Calculated properties

According to r2SCAN+rVV10 with HSE06 band edges, an orthorhombic LaGaO3(100)/cubic BP(110) stack has an Ev(LaGaO3) - Ev(BP) of -2.98 eV and an Ec(LaGaO3) - Ec(BP) of 0.57 eV.
At the HSE06 with spin–orbit coupling level, the interface of ZnS0.6875Te0.3125 with Ge, coherently strained to (110)-oriented Ge (remark: this method failed a lab check: barrier for electrons) shows an Ec(Ge) - Ec(ZnS0.6875Te0.3125) of -0.069 eV.
At the r2SCAN with HSE06 band edges level, HfN on top of c-BN(001) (remark: this method failed its lab check) shows an n-type barrier height of 3.67 eV and a p-type barrier height of 2.11 eV.
According to r2SCAN with hybrid band edges, amorphous Ga0.5Si0.5O1.07N0.46 on 4H-SiC (remark: a learned potential made the glass) has a hole barrier height of 1.409 eV.
According to r2SCAN+rVV10 with HSE06 band edges, an orthorhombic Ta3N5(001)/orthorhombic MoO3(100) stack has an Ev(Ta3N5) - Ev(MoO3) of 2.57 eV and an Ec(Ta3N5) - Ec(MoO3) of 1.61 eV.
At the r2SCAN+rVV10 with HSE06 band edges level, a monoclinic HfS3(001)/monoclinic LiTa3O8(110) stack shows an Ev(HfS3) - Ev(LiTa3O8) of 0.97 eV and an Ec(HfS3) - Ec(LiTa3O8) of -1.99 eV.
At the r2SCAN+rVV10 level, trigonal Ca(OH)2(0001) deposited on cubic Ni(111) (remark: this method missed its lab check) shows an optical dielectric constant of the film along the surface normal of 2.49.
According to r2SCAN+rVV10 with HSE06 band edges, a tetragonal InGaP2(112) [zincblende (110)]/tetragonal ZnGeAs2(110) stack, coincidence cell 2 (remark: not checked against measurements) has an Ev(InGaP2) - Ev(ZnGeAs2) of -0.48 eV and an Ec(InGaP2) - Ec(ZnGeAs2) of 0.28 eV.
According to HSE06 with spin–orbit coupling, the interface of InAs0.9375P0.0625 with InAs0.1875P0.8125, coherently strained to (110)-oriented GaSb has an Ec(InAs0.1875P0.8125) - Ec(InAs0.9375P0.0625) of 0.182 eV, an Ev(InAs0.9375P0.0625) - Ev(InAs0.1875P0.8125) of 0.201 eV, a calculated Eg(InAs0.9375P0.0625) of 0.290 eV and a calculated Eg(InAs0.1875P0.8125) of 0.673 eV.
At the r2SCAN with hybrid band edges level, the interface between a-Ba0.7Ta0.3O1.45 and Si3Ge (remark: a learned potential made the glass; this method failed its lab check) shows an electron barrier height of 1.766 eV and a hole barrier height of 2.428 eV.
According to HSE06 with spin–orbit coupling, the interface of Mg0.0625Zn0.9375O with Mg0.3125Zn0.6875O, coherently strained to (0001)-oriented GaN (remark: this method failed a lab check: barrier for holes) has an Ev(Mg0.0625Zn0.9375O) - Ev(Mg0.3125Zn0.6875O) of 0.211 eV.
According to r2SCAN+rVV10 with HSE06 band edges, Li2CO3(001) with a Pt(001) overlayer has an n-type barrier height of 4.85 eV.
According to DFT (r2SCAN), V3Sn on top of InGaAs2(001) has an interfacial energy σ of 0.25 J m-2.
At the r2SCAN+rVV10 with HSE06 band edges level, Fd-3m Ge(100) on Pa-3 SrN2O6(100) shows an Ev(Ge) - Ev(SrN2O6) of 5.24 eV and an Ec(Ge) - Ec(SrN2O6) of 0.13 eV.
At the DFT (r2SCAN) level, O in place of As at the interface of Al(001) on GaAs(001), ending in As (1.56×10¹⁴ per cm²) (remark: a nearly equal site gives another shift; an idealized interface; this method failed its lab check on Si and Ge) shows an impurity segregation energy (interface minus bulk GaAs) of -1.26 eV and a change in n-type Schottky barrier height (doped − undoped) of -0.25 eV.
At the r2SCAN+rVV10 level, antimonene monolayer in contact with Pb(111) shows an unrelaxed W_sep of 0.423 J m-2, an out-of-plane spacing between the 2D layer and the electrode of 3.21 angstrom, a contact work function of 3.901 eV and a vacuum level with the sheet relative to that without it of 0.215 eV.